Computed values

formula; symmetry; functional; formation energy [eV/atom]
Lu2RuO6; No. 2; DFT-r2SCAN; -2.57
Y2NiF8; No. 12; r2SCAN+U; -3.85